Simulation summary

compound; system; functional; remark; length of the new Hf-N bond in the product [Å]
amorphous Si3N4, surface groups: 4.3 NH2/nm² + 4.3 NH/nm²; reaction N-H* + Hf(MeCp)2Me(OMe) → N-Hf(MeCp)2(OMe)* + CH4 (Hf(MeCp)2Me(OMe) = methoxo(methyl)bis(methylcyclopentadienyl)hafnium), supercell area of 1.16 nm²; r2SCAN+rVV10; "its edge-sharing tetrahedra may be unusually reactive; one patch of a glass that a learned potential made; the slab has a lower form"; 2.08